First-principles data

When an O atom (bonded to 3 Ga at 1.89 to 1.95 Å) in amorphous indium gallium zinc oxide with an atomic ratio of In:Ga:Zn = 2:3:1 (defect-free, quenched sample 2) is calculated with LAK on r2SCAN geometries (remark: such values missed their lab check; a learned potential made the glass), the ¹⁷O NMR quadrupolar coupling parameter C_Q is 4.45 MHz. When Th3P4-type La3Te4 (r2SCAN structure) is calculated with LAK + Boltzmann transport with a constant relaxation time (remark: the same calculation in r2SCAN missed its lab check on Hall coefficients for a constant mean free path; without dispersion, so weakly bound layers or chains may lie too far apart), the ordinary Hall coefficient R0 in the weak-field limit at 295 K (negative for electron-like carriers) is -15.9 ×10⁻¹⁰ m³/C.